formula, space group, system, theory, remark, theoretical largest eigenvalue gap in the neighborhood of the Fermi level [eV]
Ba6Ni5O15, R32, "As substituting for Ni (site 2 of 3), 1 in 5", HSEsol, doubtful, 1.654